Computed values

KTlCl4 [#88] was studied in r2SCAN+rVV10, where its elastic constant (C11) equals 28.5 GPa, its elastic constant (C12) equals 15.2 GPa, its elastic constant (C13) equals 12.1 GPa, its elastic constant (C33) equals 25.4 GPa, its elastic constant (C44) equals 6.3 GPa and its elastic constant (C66) equals 8.8 GPa. MnFeF5·2H2O [#74] was studied in r2SCAN+U, where its elastic constant (C44) equals 31.5 GPa, its elastic constant (C55) equals 27.5 GPa and its elastic constant (C66) equals 34.6 GPa. Within r2SCAN+U, Zn3Fe2(SeO3)6 [#14] is found to have an elastic constant (C46) of -2.3 GPa. Y2GaGe [#11] was studied in r²SCAN, where its elastic constant (C44) equals 79.7 GPa, its elastic constant (C55) equals 54.2 GPa, its elastic constant (C66) equals 52.7 GPa, its elastic constant (C15) equals -8.0 GPa, its elastic constant (C25) equals 7.5 GPa and its elastic constant (C35) equals -3.0 GPa. Within r²SCAN, Nb3Mo7 [#12] is found to have an elastic constant (C44) of 141 GPa, an elastic constant (C55) of 100 GPa, an elastic constant (C66) of 87.4 GPa, an elastic constant (C15) of -35.8 GPa, an elastic constant (C25) of 21.0 GPa and an elastic constant (C35) of 14.8 GPa. IrPd5 [Cmmm] was studied in r²SCAN, where its elastic constant (C11) equals 267 GPa, its elastic constant (C12) equals 169 GPa, its elastic constant (C13) equals 173 GPa, its elastic constant (C22) equals 255 GPa, its elastic constant (C23) equals 171 GPa and its elastic constant (C33) equals 260 GPa. Within r2SCAN+U, NaFe2Mo3O12 [#2] is found to have an elastic constant (C45) of -5.4 GPa, an elastic constant (C46) of 0.3 GPa and an elastic constant (C56) of -3.7 GPa. KAuO2 [Pmmm] was studied in r²SCAN, where its elastic constant (C44) equals 20.1 GPa, its elastic constant (C55) equals 19.4 GPa and its elastic constant (C66) equals 7.6 GPa.